Calculated properties

GaZnMn2 (P4/mmm, no. 123), Al replacing Ga (AlGa), substituted fraction x = 1/8 | BEEF-vdW | mean density of states in a window of roughly ±0.4 eV centred on E_F 0.606 states/eV per atom | electron spin polarization in an energy window around E_F -38.80 % | net spin magnetic moment per cell 44.28 μ_B | largest local magnetic moment (spin contribution) 2.841 μ_B
Fe4MoHf (F-43m, no. 216) | PBEsol | mean density of states in a window of roughly ±0.4 eV centred on E_F 1.398 states/eV per atom | electron spin polarization in an energy window around E_F -2.01 % | largest local magnetic moment (spin contribution) 1.170 μ_B
VSiTe (P4/nmm), Se substituting for Te, 1 in 8 | optB88-vdW | mean density of states in a window of roughly ±0.4 eV centred on E_F 0.595 states/eV per atom
ordered Ta0.5Nb0.5C (P31m, no. 157), neutral Ta self-interstitial (Ta_{i}), 36-atom simulation cell | MVS | mean density of states in a window of roughly ±0.4 eV centred on E_F 0.445 states/eV per atom
ordered Mg2Hf0.5Zr0.5FeRh4 (I4/mmm, no. 139) | r2SCAN | mean density of states in a window of roughly ±0.4 eV centred on E_F 0.257 states/eV per atom | electron spin polarization in an energy window around E_F 2.80 % | largest local magnetic moment (spin contribution) 3.429 μ_B
Mg2Y3Ag (P4/mmm), neutral Ag vacancy, 24-atom cell | HSE06 | mean density of states in a window of roughly ±0.4 eV centred on E_F 0.755 states/eV per atom
AuPd9Mg4P4 (Cm, no. 8), dopants on nearby sites | optPBE-vdW | mean density of states in a window of roughly ±0.4 eV centred on E_F 0.256 states/eV per atom
Al9CaSr4 (R-3m, no. 166), Ga replacing Al (GaAl) (site 1 of 3), 11.1% Ga substitution | v2-sregTM | mean density of states in a window of roughly ±0.4 eV centred on E_F 0.453 states/eV per atom
MgLaRhSi2 (I-4m2), Bi substituting for Si, 1 in 10 | r2SCAN+SOC | mean density of states in a window of roughly ±0.4 eV centred on E_F 0.417 states/eV per atom
Th3P4-type Gd3S4, Er replacing Gd (ErGd), 16.7% Er substitution | PBEsol | mean density of states in a window of roughly ±0.4 eV centred on E_F 2.135 states/eV per atom | electron spin polarization in an energy window around E_F -92.15 % | net spin magnetic moment per cell 36.15 μ_B | largest local magnetic moment (spin contribution) 6.744 μ_B
InPdTiZr (P4mm, no. 99), neutral missing In atom (VIn), 32-atom simulation cell | PBEsol | mean density of states in a window of roughly ±0.4 eV centred on E_F 1.124 states/eV per atom
orthorhombic bismuth manganite | HSE06 | mean density of states in a window of roughly ±0.4 eV centred on E_F 0.045 states/eV per atom | electron spin polarization in an energy window around E_F 100 % | largest local magnetic moment (spin contribution) 3.642 μ_B [experiment: BiMnO3 (monoclinic perovskite, C2): ordered moment 3.2 μB (for Mn, 20 K, neutron powder diffraction)]
AlZn2Hf5 (Fmmm, no. 69) | r2SCAN+rVV10 | mean density of states in a window of roughly ±0.4 eV centred on E_F 0.752 states/eV per atom
ordered Ta1.5Nb0.5CN (P3m1, no. 156), neutral missing Nb atom (VNb), 32-atom simulation cell | PBEsol | mean density of states in a window of roughly ±0.4 eV centred on E_F 0.497 states/eV per atom
Mo2WNb (F-43m, no. 216), Zr replacing W (ZrW), substituted fraction x = 1/8 | r2SCAN+SOC | mean density of states in a window of roughly ±0.4 eV centred on E_F 0.521 states/eV per atom
Co4Zr3Ge2Si2 (Immm, no. 71), neutral missing Si atom (VSi), 33-atom simulation cell | MS-B86bl | mean density of states in a window of roughly ±0.4 eV centred on E_F 0.687 states/eV per atom
MoTiSi3C5 (P3m1, no. 156) | r2SCAN | mean density of states in a window of roughly ±0.4 eV centred on E_F 0.319 states/eV per atom
In2Pd9Y (P4/mmm, no. 123), Ni replacing Pd (NiPd) (site 4 of 4), substituted fraction x = 1/18 | PBEsol | mean density of states in a window of roughly ±0.4 eV centred on E_F 0.763 states/eV per atom | electron spin polarization in an energy window around E_F -6.67 % | net spin magnetic moment per cell 0.595 μ_B | largest local magnetic moment (spin contribution) 0.314 μ_B
Al6AuPd5 (P2/m, no. 10), neutral antisite Au on the Pd sublattice (AuPd) (site 2 of 3), 24-atom simulation cell | optB88-vdW | mean density of states in a window of roughly ±0.4 eV centred on E_F 0.253 states/eV per atom
Mg3RhAg2 (P4/mmm) | r2SCAN | mean density of states in a window of roughly ±0.4 eV centred on E_F 0.294 states/eV per atom
Al6Cu2RuW (C2, no. 5), Au replacing Cu (AuCu) (14-fold site), substituted fraction x = 1/6 | HSEsol | mean density of states in a window of roughly ±0.4 eV centred on E_F 0.340 states/eV per atom
NbWMo2Se8 (Cm) | rVV10 | mean density of states in a window of roughly ±0.4 eV centred on E_F 0.370 states/eV per atom
Ru3CoTa2 (R-3m, no. 166) | r2SCAN | mean density of states in a window of roughly ±0.4 eV centred on E_F 1.146 states/eV per atom
Pd3As (P1), Si substituting for As, 1 in 8 | r2SCAN | mean density of states in a window of roughly ±0.4 eV centred on E_F 0.420 states/eV per atom